Simulation summary

[r²SCAN] ZnRh6Y5 (Immm, no. 71): electrons per atom (filled shells, Y 4d) = 2.0, band centre from the Fermi level (filled shells, Y 4d) = -2.64 eV, electrons per atom (filled shells, Rh 4d) = 8.5, band centre from the Fermi level (filled shells, Rh 4d) = -2.42 eV, electrons per atom (filled shells, Zn 3d) = 10, band centre from the Fermi level (filled shells, Zn 3d) = -7.02 eV
[r²SCAN] ScFe2GaC (Cmcm): electrons per atom (filled shells, Ga 4p) = 2.6, band centre from the Fermi level (filled shells, Ga 4p) = -3.07 eV, electrons per atom (filled shells, C 2p) = 3.4, band centre from the Fermi level (filled shells, C 2p) = -3.58 eV
[r²SCAN] VLiTe2 (C2/m, no. 12): electrons per atom (filled shells, V 3d) = 3.8, band centre from the Fermi level (filled shells, V 3d) = -1.52 eV, electrons per atom (filled shells, Te 5s) = 1.8, band centre from the Fermi level (filled shells, Te 5s) = -11.08 eV, electrons per atom (filled shells, Te 5p) = 4.7, band centre from the Fermi level (filled shells, Te 5p) = -2.71 eV
[r²SCAN] NbZrGe2Sb2 (P4mm, no. 99): electrons per atom (filled shells, Zr 4d) = 3.3, band centre from the Fermi level (filled shells, Zr 4d) = -2.21 eV, electrons per atom (filled shells, Nb 4d) = 4.4, band centre from the Fermi level (filled shells, Nb 4d) = -2.47 eV, electrons per atom (filled shells, Ge 4s) = 1.3, band centre from the Fermi level (filled shells, Ge 4s) = -8.82 eV